DFT results

Compound, Case, Functional, Remark, Result
the transition state of the gas-phase reaction Hf(CH3O)3Cp + Si(NH2)4 → Hf(CH3O)2(NH2)Cp + Si(NH2)3(OCH3), "singlet path, step 1 of 2; second reactant: a molecular model of an amino group; surface modeled: silicon nitride", ωB97X-D3(BJ), "another of the model's groups binds in the highest saddle, which may lie too low", r_Si–O (bond formed during the reaction) 1.96 Å; Si-O MBO (bond formed on reaction) 0.54
first activated complex in the rupture of the Si-O bond of the SiO2 model cluster Si(OH)3-OSiH3 by H2O in aqueous medium, "no further explicit waters, etchant at 1 mol/L, associative path; at this point: Si-O forms", B3LYP-D4/C-PCM, -, Si(central)–O(leaving) bond length 1.702 Å; modulus of the imaginary frequency ωi 74 cm^-1; Si-O distance (forming bond) 1.932 Å; attack angle relative to the bond to the leaving group 82 deg
third transition state in the aqueous cleavage of the Si-O bond of SiF3-OSi(OH)3 (a cluster model of SiO2) by water (helped by H2SO4), "3 further explicit waters, etchant at 1 mol/L, its parts already together, associative path; at this point: H transfer", B3LYP-D4/C-PCM, -, Si(central)–O(leaving) bond length 1.849 Å; modulus of the imaginary frequency ωi 456 cm^-1
first transition state in the aqueous cleavage of the Si-O bond of SiH(OSiH3)2-OSiH3 (a cluster model of hydrogen silsesquioxane) by HF with H3O⁺, "3 further explicit waters, etchant at 1 mol/L, its parts already together, associative path; at this point: Si-F forms and 3 H transfers", B3LYP-D4/C-PCM, -, Si(central)–O(leaving) bond length 1.633 Å; modulus of the imaginary frequency ωi 213 cm^-1; Si-F distance (forming bond) 2.181 Å; attack angle relative to the bond to the leaving group 83 deg
first intermediate of Si–O bond scission in Si(OSiH3)3-OSiH3 (SiO2 cluster model) by HF in water, "3 further explicit waters, etchant at 1 mol/L, associative path; at this point: adduct", B3LYP-D4/C-PCM, -, Si(central)–O(leaving) bond length 1.762 Å; new-bond length d(Si–F) 1.769 Å; angle of the new bond relative to the bond to the leaving group 178 deg
first transition state in the aqueous cleavage of the Si-O bond of SiF3-OPO(OH)2 (a cluster model of phosphosilicate glass) by HF2⁻, "3 further explicit waters, etchant at 1 mol/L, associative path; at this point: Si-O forms and H transfer", B3LYP-D4/C-PCM, -, Si(central)–O(leaving) bond length 1.607 Å; modulus of the imaginary frequency ωi 142 cm^-1; Si-O distance (forming bond) 2.348 Å; attack angle relative to the bond to the leaving group 83 deg
first transition state in the aqueous cleavage of the Si-O bond of Si(OH)3-OSO2OH (a cluster model of SiO2 in sulfuric acid) by H3PO4, "3 further explicit waters, etchant at 1 mol/L, associative path; at this point: Si-O forms", B3LYP-D4/C-PCM, -, Si(central)–O(leaving) bond length 1.694 Å; modulus of the imaginary frequency ωi 112 cm^-1; Si-O distance (forming bond) 2.113 Å; attack angle relative to the bond to the leaving group 86 deg
second intermediate in the aqueous cleavage of the Si-O bond of Si(OH)F2-OSiH3 (a cluster model of SiO2) by F⁻, "2 further explicit waters, etchant at 1 mol/L, associative path; at this point: adduct", B3LYP-D4/C-PCM, -, Si(central)–O(leaving) bond length 1.706 Å